Simulation summary

[DFT-r2SCAN] RbLi7O4 (space group P-43m) (remark: doubtful: the cell and its end members may not have kept one structure): mixing enthalpy with respect to Fm-3m Li2O and Fm-3m Rb2O = 323.7 meV/atom